With r2SCAN+rVV10, we obtain for the reaction W-O + NH3 → W-NH2 + H-O of one molecule with one W-O bond in WO₃ (amorphous) (at one 1.93 Å bond picked as typical, with the attacked W bonded to 6 O, and the leaving O to 2 W at an angle of 109° to the bond, in the product) (remark: a learned potential made the glass; its cells are open ones, with large voids; the attacked bond doesn't fully break) an attacked-W Bader charge of 3.02 e, a Bader effective charge of the departing O atom of -1.22 e, a Bader charge of the nitrogen from the molecule of -1.20 e and a net atomic charge of the transferred H from Bader analysis of 0.70 e.